Compound & Space group & System & Theory & Result \\
\hline
ZrRuN2 & P-6m2 & on the lattice of ZrTiN2 & DFT (PBE) & average DOS within approximately ±0.2 eV of the Fermi level 0.700 states/eV per atom; direction-averaged Drude plasma frequency 3.668 eV; basal-plane Drude plasma energy ħω_p 4.320 eV; free-carrier plasma energy in the c direction 1.742 eV; product of resistivity and electron mean free path, averaged over directions 11.61 10⁻¹⁶ Ω m²; resistivity–mean free path product in the basal plane 8.580 10⁻¹⁶ Ω m² \\
VWN2 & Imm2 & - & r2SCAN meta-GGA & largest N–ligand distance in the first coordination shell 2.135 Å \\